Simulation summary

MACE-MPA-0 (machine-learned potential) gives orthorhombic Ti₂Ag₃Al₃ intermetallic [Pmmm] a heat of formation of -0.17 eV/atom. DFT (r2SCAN) gives Hf3Pt [Pm-3n] a heat of formation of -0.56 eV/atom. r2SCAN+rVV10 gives C7H5Bi [Pc] a heat of formation of 0.37 eV/atom. DFT (r2SCAN) gives Rb2CsNbO4 [Ama2] a heat of formation of -2.35 eV/atom. DFT (r2SCAN) predicts that cubic BaPbSnBiO₆ [F4̄3m] has a heat of formation of -1.76 eV/atom. PET-MAD-S 1.6 (machine-learned potential) gives tetragonal beryllium copper fluoride BeCu₂F₄ [I4̄2m] a heat of formation of -2.04 eV/atom. TM predicts that orthorhombic Co₅Pt₆ intermetallic [Immm] (remark: doubtful: it includes the strain energy of another functional's geometry) has a heat of formation of 0.04 eV/atom. hybrid DFT (HSE06) gives monoclinic CdSnSi₂O₇ [C2] (remark: doubtful: it includes the strain energy of another functional's geometry) a heat of formation of -2.30 eV/atom. rVV10 predicts that monoclinic Pd₆TeSe₇ [Cm] has a heat of formation of -0.23 eV/atom. DFT (r2SCAN) gives trigonal Zn₃STe₂ [P3m1] (remark: doubtful: it includes the strain energy of another functional's geometry) a heat of formation of -0.63 eV/atom. DFT-PBEsol gives WRu6Si5 [Cmmm] a heat of formation of -0.47 eV/atom. DFT (r2SCAN) gives cubic Nb₆AlGa intermetallic [Pm3̄] a heat of formation of -0.24 eV/atom. r2SCAN+D3(BJ) gives tetragonal CaMgSi₂P₄ [I4̄] (remark: doubtful: it includes the strain energy of another functional's geometry) a heat of formation of -0.62 eV/atom. rev-vdW-DF2 gives hexagonal iron silver germanide Fe₂Ag₃Ge [P6₃/mmc] (remark: doubtful: it includes the strain energy of another functional's geometry) a heat of formation of 0.57 eV/atom. r2SCAN+D3(BJ) gives C12H12Cl4AgN2 [P-1] (remark: doubtful: a missing or small moment may come from starting with too little spin, or none) a heat of formation of -0.22 eV/atom. PET-OMat-S (machine-learned potential) predicts that monoclinic HgGeSe [P2₁/m] (remark: doubtful: it relaxed to a cell whose proportions differ from the given one's by over 8%) has a heat of formation of -0.14 eV/atom. PET-OMat-S (machine-learned potential) gives orthorhombic TiWCu₂Rh₂ intermetallic [Imm2] a heat of formation of -0.03 eV/atom. PET-OMat-S (machine-learned potential) predicts that Co6BPb2 [P-62m] has a heat of formation of 0.31 eV/atom. DFT-PBEsol gives Ta7Pd6 [R-3m] a heat of formation of -0.22 eV/atom. DFT (LDA) predicts that beta-B2O3 [Cmc21] (remark: doubtful: it includes the strain energy of another functional's geometry) has a heat of formation of -2.73 eV/atom. Measurements on B2O3 (phase not stated) find a formation enthalpy of -1272.8 kJ/mol (298 K, crystalline). rev-vdW-DF2 gives monoclinic Ge₄SSe₂Te [Pm] a heat of formation of -0.22 eV/atom. LAK predicts that Nb2Ru3Sn2 [R3m] (remark: doubtful: it includes the strain energy of another functional's geometry) has a heat of formation of -0.36 eV/atom. SCAN predicts that monoclinic C₆H₆IP [P2₁/m] (remark: doubtful: it includes the strain energy of another functional's geometry) has a heat of formation of 0.00 eV/atom. DFT (r2SCAN) predicts that monoclinic tantalum niobium cobalt silicide TaNb₃Co₂Si₄ [Cm] has a heat of formation of -0.68 eV/atom.